Calculated properties

gaseous Cu(NMe2)2, name: bis(dimethylamido)copper | r2SCAN-D4//ωB97X-D3(BJ) (remark: not checked against measurements) | anion vertical detachment energy: 1.66 eV
polar Pca2₁ orthorhombic HfO2, (101)-oriented film under -1% epitaxial (biaxial) strain, coherent switching by the shift-across (SA) path through Pbcm | HSE06 on r2SCAN+rVV10 geometries | computed band gap (at the transition state): 5.9 eV
AlAs (F-43m), Tl on Al's site at the intrinsic stacking fault on (111), charge 0 | r2SCAN meta-GGA | Bader charge of Tl (on the site nearest the fault plane): 0.44 e | distance from Tl to its nearest atom (on the site nearest the fault plane): 2.65 Å | Bader charge of Tl (far from the fault): 0.43 e | distance from Tl to its nearest atom (far from the fault): 2.649 Å | relaxation volume (far from the fault): 12.4 Å³
Ru(0001) (clean surface), surface Ru atom (bonded to 9 Ru, and to 2 C and Ru of the adsorbate; 0.2 Å above the adsorbate-free surface's top heavy atom; one of 3 alike) beside intact adsorbed tricarbonyl(2,3-dimethylbutadiene)ruthenium, coverage 0.99 × 10¹⁴ cm⁻² | RPBE ΔSCF on r2SCAN+rVV10 geometries (remark: its lab check passed, but had no case like this; at best metastable, as a reacted form is lower) | core-level Ru 3d5/2 binding energy (from the Fermi level, calibrated to one measured line): 279.71 eV | core-level Ru 3d5/2 binding-energy shift (relative to the substrate's own line): -0.28 eV
a-La2O3/a-SiO2 interface with a nearby oxygen vacancy, 0.5 Å into the amorphous La2O3 from interface 1, total charge +1, reaction: H in the O vacancy → the vacancy + H on a nearby anion | HISS (remark: one path at one site in one model; may include a change elsewhere in the stack; not checked against measurements) | forward barrier: 1.43 eV | reverse barrier: 0.99 eV | reaction energy (final less initial state): 0.44 eV
isolated neutral Al–P atom pair, lowest electronic state found, relative to the separated-atom limit | scalar-relativistic ωB97M-V (remark: not checked against measurements) | interaction energy (1.5 Å apart): 5.442 eV | interaction energy (1.6 Å apart): 2.539 eV | interaction energy (1.8 Å apart): -0.527 eV | interaction energy (2 Å apart): -1.927 eV
single Bi atom on freestanding 1T-TiS2 monolayer with one S vacancy in the top S layer | r2SCAN+rVV10 (remark: this method missed its lab check) | binding energy (at its deepest site, against the free atom, positive if bound): 2.15 eV | energy relative to the free atom (at the transition state for passing through): 1.15 eV | energy relative to bulk Bi (at its deepest site): 0.40 eV | energy relative to bulk Bi (at the transition state for passing through): 3.70 eV | energy relative to an adatom on the pristine sheet (at its deepest site): -0.85 eV | energy relative to an adatom on the pristine sheet (at the transition state for passing through): 2.45 eV
one Rh atom on free-standing monolayer 1H-MoS2 with two neighbouring S vacancies in the upper face | rev-vdW-DF2 on r2SCAN+rVV10 geometries (remark: not checked against measurements) | barrier to pass through the sheet from where it lands (from above): 3.17 eV | barrier to pass through the sheet from where it lands (from below): 1.56 eV
NiH(tmeda)Cl + SiHCl3 product channel of the gas-phase Ni(tmeda)Cl2 + SiH2Cl2 reaction, tmeda: tetramethylethylenediamine | transition-state theory with Eckart tunneling on r2SCAN-D4//ωB97X-D3(BJ) (remark: not checked against measurements) | log10 of the rate constant in cm³ molecule⁻¹ s⁻¹ (100 °C, high-pressure limit): -20.1 | log10 of the rate constant in cm³ molecule⁻¹ s⁻¹ (200 °C, high-pressure limit): -19.2 | log10 of the rate constant in cm³ molecule⁻¹ s⁻¹ (300 °C, high-pressure limit): -18.6 | log10 of the rate constant in cm³ molecule⁻¹ s⁻¹ (400 °C, high-pressure limit): -18.2
breakdown of CH2OH already adsorbed on rhodium (111) into CH2* and OH* | RPBE//rev-vdW-DF2 (remark: not checked against measurements) | reaction energy (each species adsorbed separately): -0.03 eV
O at the Σ13 (431)[-111] symmetric tilt grain boundary in bcc Mo, one solute atom per 1.01 nm² | RPBE (remark: the same calculation in r2SCAN missed its lab check) | segregation energy from an interstitial site in bulk Mo (negative if bound) (most stable site): -2.06 eV
reaction in which OH⁻ cleaves the Si–O bond of the borosilicate glass model fragment Si(OH)3-OB(OH)2 in an aqueous medium, with 3 extra explicit water molecules and 1 M etchant, via an associative route | DLPNO-CCSD(T)/CBS//B3LYP-D4 plus ωB97M-V/SMD solvation (remark: this method missed its lab check) | Gibbs energy barrier at 25 °C (largest rise from the reactants or any minimum reached first): 59.7 kJ/mol | log10 of the Eyring rate per bond in s⁻¹ (25 °C, 1 mol/L of etchant): 2.3
NiSi (nickel monosilicide) (Pnma), vacancy-mediated lithium diffusion, Si-substitutional, in a pair with V_Si, axes chosen so that c > a > b | optB86b-vdW on r2SCAN geometries (remark: not checked against measurements) | solute-vacancy binding energy (positive if they attract): -0.13 eV
the gas-phase dissociation ClF⁺ → Cl + F⁺ | ωB97M-V//ωB97X-D3(BJ) (remark: not checked against measurements) | dissociation energy at 0 K: 7.57 eV
low-density a-InGaZnO4 (ρ = 4.75 g/cm³), In atom (bonded to 6 O at 2.12 to 2.45 Å), defect-free, melt-quenched sample 8 | LAK on r2SCAN geometries (remark: such values missed their lab check, which had only other elements; a learned potential made the glass) | quadrupole coupling C_Q of ¹¹⁵In: -97 MHz
amorphous Ga-Zn mixed oxide with a molar Ga-to-Zn ratio of 1:1, O atom (bonded to 2 Ga and 1 Zn; 3.03 Å from the defect) at an O vacancy holding one H (charge -1; as H on metal; the missing O was bonded to 3 Ga; nearest metals Ga at 1.8 Å, Ga at 1.9 Å, Ga at 2.3 Å, Zn at 3.1 Å and Zn at 3.2 Å) | LAK on r2SCAN geometries (remark: such values missed their lab check; a learned potential made the glass; metals trap two of the electrons, and in HSE06 such forms are almost never as stable as charge +1) | quadrupole coupling C_Q of ¹⁷O: 5.62 MHz
reaction Ti(CH3CH(CH3)O)4* → Ti(CH3CH(CH3)O)3(CH3C(CH3)O)* + H* on Si-terminated C54-TiSi2(111) | harmonic transition-state theory on r2SCAN+rVV10//rev-vdW-DF2 (remark: the same calculation in rev-vdW-DF2 missed its lab check on barriers; DFT didn't follow the whole path) | log10 of the forward rate constant in s⁻¹ (200 °C): 2.3 | log10 of the forward rate constant in s⁻¹ (300 °C): 4.1 | log10 of the forward rate constant in s⁻¹ (400 °C): 5.4 | log10 of the backward rate constant in s⁻¹ (300 °C, per site at unit coverages): 9.3 | log10 of the reaction probability per collision from the gas (300 °C): -0.4
three-coordinate Si site (bonded to 2 Si and 1 O) close to the interface in the Si(001)/nitrided SiO2 IL/HfO2 stack, 0.4 Å into the Si from interface 4, the lower (001) face of Si against SiO2, Fermi level at the VBM of Si, against H2 molecules | r2SCAN meta-GGA (remark: one site in one model; not checked against measurements) | formation energy from the H-passivated site (charge +1): 1.36 eV | formation energy from the H-passivated site (charge 0): 1.33 eV | formation energy from the H-passivated site (charge -1): 2.17 eV
adsorbed TiCl3 on N/Ti-terminated TiN(100) | detailed balance with unit sticking on r2SCAN+rVV10//rev-vdW-DF2 (remark: the same calculation in rev-vdW-DF2 missed its lab check on binding energies) | log10 of the desorption rate constant in s⁻¹ (200 °C): -19.2 | log10 of the desorption rate constant in s⁻¹ (300 °C): -12.7 | log10 of the desorption rate constant in s⁻¹ (400 °C): -8.2
Ni5Al3 (Cmmm), off-center O on Al's site, the 2b Al site, with the a axis shorter than b | RPBE + defect scattering theory (remark: not checked against measurements) | residual resistivity in the dilute limit (averaged over directions): 35.9 μΩ cm per at.%
Pd (palladium) (Fm-3m), solute element In at the (111)-oriented free surface, surface: unreconstructed (557), step type: A, terrace width: 13.4 Å, step length per In: 8.2 Å, site: step-attached adatom | DFT (PBEsol) | height above the unrelaxed step edge: -0.03 Å | offset from the unrelaxed step edge towards the lower terrace: 2.26 Å | shortest In-Pd distance: 2.68 Å
amorphous Si3N4 surface with 4.3 NH2 nm⁻² and 4.3 NH nm⁻², HfCl4 adsorbed on a full inhibitor layer of 1,2-ethanedithiol (bound by ethanedithiol + NH2* → C2H5S2* + NH3; 3.4 per nm²), less one molecule per cell,, in-plane cell area 1.16 nm² | optB88-vdW//r2SCAN+rVV10 (remark: not checked against measurements; one patch of a glass that a learned potential made; the reference layer relaxed to a lower form; the slab has a lower form) | molecular adsorption energy (negative if bound): -1.25 eV
the 180° domain wall on (11-20) in wurtzite Ga0.875Sc0.125N, the armchair inversion boundary, one random arrangement of 240 sites | r2SCAN+rVV10 | lattice constant a (of a single domain): 3.220 Å | lattice constant c (of a single domain): 5.195 Å
Ca/Si co-doped rocksalt GaN with 8.33% Ca and 8.33% Si on the cation sites, zero stress, one Ga40Ca4Si4N48 special quasirandom structure (SQS) | r2SCAN meta-GGA (remark: the same calculation in r2SCAN+rVV10 missed its lab check) | energy relative to the wurtzite phase: 762.0 meV per formula unit